TiNb2Mo3 (Cmmm) by mBEEF => volume 16.1 Å³ per atom
BeGePAs (Cc) by MS-PBEl => volume 18.8 Å³ per atom
AgYAl4 (Immm) by SG4 => volume 18.9 Å³ per atom
YAg2Si2 (I4/mmm) by DFT (r2SCAN) => volume 18.4 Å³ per atom
PdPtBr6 (R-3) by hybrid DFT (HSE06) => volume 25.9 Å³ per atom
W2Ni4Al3Ge3 (I4/mmm) by hybrid DFT (HSE06) => volume 13.0 Å³ per atom
Sn2PtSe3S3 (P1) by rev-vdW-DF2 => volume 23.9 Å³ per atom
K3P (potassium phosphide) (P6_3/mmc) by BLYP => volume 37.8 Å³ per atom